Computed values

With GFN1-xTB (tight binding), we obtain for ZrMoS4 (space group R3m) (remark: doubtful: it relaxed to a cell whose proportions differ from the given one's by over 8%) a G_VRH of 20.18 GPa, an isotropic Young's modulus in the Voigt–Reuss–Hill (VRH) scheme of 53.66 GPa, an elastic modulus C11 of 130.7 GPa, an elastic modulus C12 of 55.53 GPa and an elastic modulus C13 of 16.33 GPa.